Computed values

Compound; Symmetry; System; Method; Remark; Energy of the lowest-lying plasmon mode for the most conducting or the mean polarization [eV]
Pt₃Ga₂Al₄; #164; -; r²SCAN, for the best-conducting or the mean polarisation; -; 2.98
Ca₄MgRu; #216; -; r²SCAN, for the best-conducting or the mean polarisation; -; 9.61
La₂Nb₃O₉; #74; wavelength: 633, thickness: 10; PBEsol, for the best-conducting or the mean polarisation; -; 2.27
Pd₃CuZn₅; #12; -; r²SCAN, for the best-conducting or the mean polarisation; -; 11.34
LuSe₂; #129; -; r²SCAN, for the best-conducting or the mean polarisation; above a zero of ε1 at 2.38 eV that is too damped to count; 18.91
CaNd₆Sc₇Te₁₄; #148; wavelength: 633, thickness: 10; r²SCAN, for the best-conducting or the mean polarisation; above a zero of ε1 at 2.01 eV that is too damped to count; 15.74
CaNd₃Sc₄Te₈; #164; -; r²SCAN, for the best-conducting or the mean polarisation; above a zero of ε1 at 1.85 eV that is too damped to count; 15.43
LiCuGa₂; #225; -; r²SCAN+rVV10, for the best-conducting or the mean polarisation; above a zero of ε1 at 1.42 eV that is too damped to count; 13.91